{"formula": "B2 ZrRu", "xc": "LDA", "remark": "doubtful: it includes the strain energy of another functional's geometry", "E_form [eV per atom]": -0.64, "observed": "formation enthalpy = -150 kJ/mol (calorimetry)"}
{"formula": "GeSi₂N₄", "sg": "P2₁/m, No. 11", "case": "Sb(Si) defect (site 1 of 2), x_Sb = 25%", "xc": "PW91", "remark": "doubtful: the moment doesn't fit the electron count, so bands are partly filled on this k-mesh", "cell spin magnetic moment [μB]": 0.750, "maximum site-projected spin moment [μB]": 0.206}
{"formula": "Cd₄S₃Se", "sg": "Cm, No. 8", "xc": "GGA-PBEsol", "atomic volume [Å³ per atom]": 25.6}
{"formula": "La₃ScO₆", "sg": "R3, No. 146", "xc": "SevenNet-l3i5+D3(BJ) (machine-learned potential)", "atomic volume [Å³ per atom]": 15.6}
{"formula": "tetragonal lanthanum oxychloride", "xc": "GGA-PBEsol", "E_form [eV per atom]": -3.26, "observed": "formation enthalpy = -243.8 kcal/mol (298 K)"}
{"formula": "Bi₂O₂Se (bismuth oxyselenide)", "sg": "I4/mmm, No. 139", "case": "neutral Seᵢ defect, cell size N_atoms = 25", "xc": "GGA-PBEsol", "maximum host-atom displacement Δr_max [Å]": 1.102}
{"formula": "Hg₂SeTe", "sg": "R3m, No. 160", "xc": "r²SCAN", "lattice parameter a [Å]": 4.515, "cell length c [Å]": 22.15}
{"formula": "LaNi₂Si₂", "case": "(100)-oriented film, ≈8-Å-thick layer with the outermost La substituted by Sr, indices in the ordered crystal's lattice basis", "xc": "r2SCAN+rVV10", "remark": "doubtful", "N(E) within ~0.2 eV of EF [states/eV per atom]": 0.544}
{"formula": "GeSe₂ (germanium diselenide)", "case": "Al(Ge) defect in a sheet, x_Al = 8.33%", "xc": "GGA-PBE", "thickness excluding van der Waals radii [Å]": 3.148, "avg. dopant–NN distance (4 neighbors) [Å]": 2.431, "areal strain based on area per atom [%]": -0.835}
{"formula": "LiCuO", "sg": "I4/mmm, No. 139", "case": "(110) facet, film thickness 12.0 Å", "xc": "PET-OMAD-S (machine-learned potential)", "surface energy σ [J/m²]": 0.42}
{"formula": "VWCN", "sg": "R3m, No. 160", "case": "(112̄0) facet, film thickness 4.5 Å", "xc": "GGA-PBEsol", "work function φ [eV]": 4.66}
{"formula": "Ta₃Si₃C₅", "sg": "Cm, No. 8", "xc": "GGA-PBE", "N(E) within ~0.4 eV of EF [states/eV per atom]": 0.185}
{"formula": "TiNbO₄", "sg": "I4̄m2, No. 119", "case": "(100) facet, film thickness 5.9 Å", "xc": "GGA-PBE", "net magnetization [μ_B/atom]": 0.06}
{"formula": "cotunnite-type calcium hydride", "sg": "Pnma, No. 62", "case": "(100) facet, film thickness 8.9 Å", "xc": "HSE06@PBE", "calculated E_gap [eV]": 4.35}
{"formula": "Sn₄Ge₂HfSiO₁₆", "sg": "Fmmm, No. 69", "xc": "r²SCAN", "E_form [eV per atom]": -2.17}
{"formula": "Sn₃GeC₄", "case": "two-dimensional (2D) nanosheet", "xc": "GGA-PBEsol", "E_vac − E_VBM [eV]": 4.69}